Computed values

rock-salt EuS in Fm-3m, +1.6% uniaxial strain along [111]
functional: TPSS
net spin moment: 3.47 μB per atom
experiment: unstrained EuS (rock-salt, Fm-3m): saturation moment per atom = 3.44 μB

Au₂CoIn in No. 156
functional: LDA
net spin moment: 0.35 μB per atom

MnFePd3Ni3 in Amm2, +1.5% biaxial strain in the (001) plane
functional: RPBE
net spin moment: 1.22 μB per atom

Ba₂CrO₄ in No. 62
functional: PBE+U
net spin moment: 0.29 μB per atom